Calculated properties

first transition state in the aqueous cleavage of the Si-N bond of Si(OSiH3)(NH2)2-NHSiH3 (a cluster model of silicon oxynitride) by acid hydrolysis with H3O⁺, 3 further explicit waters, etchant at 1 mol/L, associative path; at this point: Si-O forms
functional: ωB97M-V/SMD//B3LYP-D4
Wiberg bond order between the central Si and the leaving N: 0.80
intrinsic atomic orbital (IAO) charge on the Si center: 1.79 e
partial charge on the leaving nitrogen from intrinsic atomic orbital analysis: -1.19 e
bond order (Wiberg) of the nascent Si–O bond: 0.17

transition state 3 for aqueous-phase rupture of the Si–N bond by H₂O with NH3 assistance in a Si(NH2)2F-NHSiH3 cluster representing silicon nitride, 3 further explicit waters, etchant at 1 mol/L, associative path; at this point: H transfer
functional: ωB97M-V/SMD//B3LYP-D4
Wiberg bond order between the central Si and the leaving N: 0.74
intrinsic atomic orbital (IAO) charge on the Si center: 1.78 e
partial charge on the leaving nitrogen from intrinsic atomic orbital analysis: -1.18 e

the second intermediate in the aqueous cleavage of the Si-N bond of SiF3-N(SiH3)2 (a cluster model of silicon nitride) by water (helped by H3PO4), 3 further explicit waters, etchant at 1 mol/L, associative path; at this point: adduct
functional: ωB97M-V/SMD//B3LYP-D4
Wiberg bond order between the central Si and the leaving N: 0.68
intrinsic atomic orbital (IAO) charge on the Si center: 1.95 e
partial charge on the leaving nitrogen from intrinsic atomic orbital analysis: -1.32 e
bond order (Wiberg) of the new Si–O linkage: 0.69

the third transition state in the aqueous cleavage of the Si-N bond of SiH(OH)2-NHSiH3 (a cluster model of silicon nitride) by OH⁻, 3 further explicit waters, etchant at 1 mol/L, associative path; at this point: Si-N breaks
functional: ωB97M-V/SMD//B3LYP-D4
Wiberg bond order between the central Si and the leaving N: 0.23
intrinsic atomic orbital (IAO) charge on the Si center: 1.64 e
partial charge on the leaving nitrogen from intrinsic atomic orbital analysis: -0.98 e

second activated complex formed as F⁻ breaks the Si–N bond of Si(CH3)2(NH2)-NHSiH3 (a cluster mimicking SiCN) in aqueous solution, 3 further explicit waters, etchant at 1 mol/L, associative path; at this point: Si-N breaks and H transfer
functional: ωB97M-V/SMD//B3LYP-D4
Wiberg bond order between the central Si and the leaving N: 0.43
intrinsic atomic orbital (IAO) charge on the Si center: 1.62 e
partial charge on the leaving nitrogen from intrinsic atomic orbital analysis: -1.06 e

the first transition state in the aqueous cleavage of the Si-N bond of Si(OH)2-NH in the ring Si(OH)2NH(SiH2NH)3 (a cluster model of silicon nitride) by OH⁻, 3 further explicit waters, etchant at 1 mol/L, associative path; at this point: Si-O forms and H transfer
functional: ωB97M-V/SMD//B3LYP-D4
Wiberg bond order between the central Si and the leaving N: 0.74
intrinsic atomic orbital (IAO) charge on the Si center: 1.80 e
partial charge on the leaving nitrogen from intrinsic atomic orbital analysis: -1.19 e
bond order (Wiberg) of the nascent Si–O bond: 0.18

second transition state in the aqueous cleavage of the Si-N bond of Si(NHSiH3)2(OH)-NHSiH3 (a cluster model of silicon nitride) by HF with HCl, 3 further explicit waters, etchant at 1 mol/L, its parts already together, associative path; at this point: H transfer
functional: ωB97M-V/SMD//B3LYP-D4
Wiberg bond order between the central Si and the leaving N: 0.63
intrinsic atomic orbital (IAO) charge on the Si center: 1.80 e
partial charge on the leaving nitrogen from intrinsic atomic orbital analysis: -1.08 e

the first intermediate in the aqueous cleavage of the Si-N bond of SiF3-N(SiH3)2 (a cluster model of silicon nitride) by HF, 3 further explicit waters, etchant at 1 mol/L, associative path; at this point: adduct
functional: ωB97M-V/SMD//B3LYP-D4
Wiberg bond order between the central Si and the leaving N: 0.74
intrinsic atomic orbital (IAO) charge on the Si center: 1.99 e
partial charge on the leaving nitrogen from intrinsic atomic orbital analysis: -1.34 e

second transition state in the aqueous cleavage of the Si-N bond of Si(NHSiH3)2(OH)-NHSiH3 (a cluster model of silicon nitride) by HF with acetic acid, 3 further explicit waters, etchant at 1 mol/L, its parts already together, associative path; at this point: Si-N breaks
functional: ωB97M-V/SMD//B3LYP-D4
Wiberg bond order between the central Si and the leaving N: 0.16
intrinsic atomic orbital (IAO) charge on the Si center: 1.85 e
partial charge on the leaving nitrogen from intrinsic atomic orbital analysis: -0.99 e

second transition state in the aqueous cleavage of the Si-N bond of Si(NH2)2-NH in the ring Si(NH2)2NH(SiH2NH) (a cluster model of silicon nitride) by water, 3 further explicit waters, in pure water, associative path; at this point: H transfer
functional: ωB97M-V/SMD//B3LYP-D4
Wiberg bond order between the central Si and the leaving N: 0.48
intrinsic atomic orbital (IAO) charge on the Si center: 1.72 e
partial charge on the leaving nitrogen from intrinsic atomic orbital analysis: -1.06 e

second transition state in the aqueous cleavage of the Si-N bond of Si(OH)2F-NHSiH3 (a cluster model of silicon nitride) by F⁻, 3 further explicit waters, etchant at 1 mol/L, associative path; at this point: H transfer
functional: ωB97M-V/SMD//B3LYP-D4
Wiberg bond order between the central Si and the leaving N: 0.50
intrinsic atomic orbital (IAO) charge on the Si center: 1.93 e
partial charge on the leaving nitrogen from intrinsic atomic orbital analysis: -1.05 e

first transition state in the aqueous cleavage of the Si-N bond of Si(NH2)3-NH2 (a cluster model of silicon nitride) by water (helped by acetic acid), 3 further explicit waters, etchant at 1 mol/L, associative path; at this point: Si-O forms
functional: ωB97M-V/SMD//B3LYP-D4
Wiberg bond order between the central Si and the leaving N: 0.50
intrinsic atomic orbital (IAO) charge on the Si center: 1.73 e
partial charge on the leaving nitrogen from intrinsic atomic orbital analysis: -0.78 e
bond order (Wiberg) of the nascent Si–O bond: 0.20